{"formula": "conversion of adsorbed (CH3)3CNH2 to adsorbed CH3C(CH2)(CH3)NH2 plus adsorbed hydrogen on Ru(0001) covered beforehand by 1.3 COD per nm²", "case": "1.59 nm² cell, cod: 1,5-cyclooctadiene", "xc": "harmonic transition-state theory on r2SCAN+rVV10//rev-vdW-DF2", "remark": "the same calculation in rev-vdW-DF2 missed its lab check on clean surfaces' barriers; may be too fast, as any rise to the separated fragments isn't counted", "log10 kf(200 °C) in s⁻¹": 6.5, "log10 kf(300 °C) in s⁻¹": 7.6, "log10 kf(400 °C) in s⁻¹": 8.3}
{"formula": "monoclinic Ga2O3", "case": "technetium atom occupying a gallium lattice site, charge +3, spin 1/2, on the Ga site with 4 O at a mean 1.84 Å, about Cs symmetry, nucleus: Ga with 6 O at 1.90 to 2.23 Å, 3.55 Å from the atom with the most spin, mean of 2 alike", "xc": "r2SCAN on HSE06 geometries", "nuclear quadrupole coupling constant (NQCC) of gallium-69 [MHz]": 22.0, "site spin magnetisation (Voronoi-cell integration) [electrons]": 0.006}
{"formula": "amorphous In-Ga-Zn-O (In:Ga:Zn = 2:1:3)", "case": "In atom (bonded to 5 O; 2.92 Å from the defect) at interstitial H (charge -1; as a hydroxyl; nearest metals Zn at 2.5 Å, Ga at 2.7 Å, Zn at 2.7 Å, In at 2.9 Å and In at 2.9 Å)", "xc": "DFT (r2SCAN)", "remark": "such values missed their lab check, which had only other elements; a learned potential made the glass; it may ionize in a larger cell; metals trap two of the electrons, and in HSE06 such forms are almost never as stable as charge +1; includes a lasting rearrangement of the glass", "quadrupole coupling constant C_Q of ¹¹⁵In [MHz]": 310, "ηQ": 0.62}
{"formula": "SnO2:As (P42/mnm, 2.08% of Sn sites, [As] = 5.7×10²⁰ cm⁻³)", "case": "periodic neutral impurities, r2SCAN lattice of the undoped host, spin-orbit coupling neglected", "xc": "LAK on r2SCAN geometries", "remark": "not checked against measurements", "Fermi energy measured from the bottom of the conduction band in the dopant-free host with as many added electrons and a uniform neutralizing background [eV]": 0.862}
{"formula": "hydroxylated monoclinic ZrO2(-111), with 4.5 bridging OH per nm²", "case": "S atom (bonded to H and C, and to Zr of the surface; donating an H bond to O) of intact adsorbed HexSH, coverage 0.75 per nm²", "xc": "HSE06 ΔSCF on r2SCAN+rVV10 geometries", "remark": "its lab check passed, but had no case like this; at best metastable, as a reacted form is lower", "BE(S 2p3/2) relative to E_vac of the surface prior to adsorption (single-line experimental calibration) [eV]": 168.35}
{"formula": "OH-terminated amorphous InGaZnO4 (6.9 OH nm⁻²)", "case": "surface O atom (bonded to Ga, and to Hf of the adsorbate; 0.3 Å below the adsorbate-free surface's top heavy atom) beside the adsorbed product of the step O-H* + O-Hf(NEtMe)3* → (O)2Hf(NEtMe)2* + HNEtMe (earlier: Hf(NEtMe)4 binds at O-H and loses NEtMe as HNEtMe), adsorbed at a surface density of 0.86 × 10¹⁴ per cm²", "xc": "PBEsol ΔSCF on r2SCAN+rVV10 geometries", "remark": "its lab check passed, but had no case like this; one small patch, and a learned potential made the glass; the surface is metastable, as it has a lower form; the product may have lower forms", "BE(O 1s) relative to E_vac of the surface prior to adsorption (single-line experimental calibration) [eV]": 534.57, "oxygen 1s core-electron binding energy shift (ΔCEBE) from the same level in the substrate [eV]": -0.07}
{"formula": "aluminum nitride (AlN)", "case": "Ge_Al-Ti_Al complex, charge -2, atom: Ti with 4 N at 1.89 to 2.33 Å and 1 Ge at 2.40 Å, part of the defect", "xc": "PBEsol ΔSCF on r2SCAN geometries", "remark": "such values missed their lab check, which had only other elements", "Ti 2p binding energy minus that of titanium substituting for aluminum in charge state +1 [eV]": -4.09}
{"formula": "MoO2(acac)2 adsorbed on Mo(110) precovered with 14.3 Al per nm²", "case": "1.75 nm² cell, acac: acetylacetonate", "xc": "r2SCAN+rVV10//rev-vdW-DF2", "remark": "the same calculation in rev-vdW-DF2 missed its lab check on clean surfaces", "surface binding energy of the adsorbate, Eb (negative if bound) [eV]": -6.00}